tantalum molybdenum carbide Ta4MoC4 (I4/m); r²SCAN; elastic constant (C16) 28.1 GPa
rubidium sodium uranium fluoride Rb2NaUF8 (I-4m2); HSE06; sizes of the largest moments within atomic spheres (U) 0.88 μB
H2 I3 Sc1 (P63/mmc); r2SCAN+rVV10; electron mass (in the ab plane) 1.9 m_e; electron mass (along c) 0.45 m_e
Ag1 Br2 I4 Tl5 (Amm2); r2SCAN+rVV10; energy above hull 94 meV/atom; cohesive energy 2.62 eV/atom; density 6.11 g/cm³; formation energy with spin-orbit coupling -0.568 eV/atom
C8H14F3PS (P-1); r2SCAN+rVV10; hole mass (at 4° from a) 3.8 m_e; hole mass (at 4° from b) 14 m_e
V3Mn4Co (P4/mmm); r²SCAN; interband ε2 (0.5 eV) 70; interband ε2 (0.75 eV) 49; interband ε2 (1 eV) 26; interband ε2 (1.25 eV) 21; interband ε2 (1.5 eV) 23; interband ε2 (2 eV) 19
Sc2NiPt3 intermetallic (Cmmm); r²SCAN; absorption of a small sphere in water (400 to 700 nm) 12 μm²/μm³; absorption of a small sphere in water (700 to 1350 nm) 4.0 μm²/μm³
strontium zirconium selenide SrZr4Se8 (R-3m); r2SCAN+rVV10; width of hyperbolic range 0.72 eV; mean interband ε2 from 800 to 2500 nm 0.41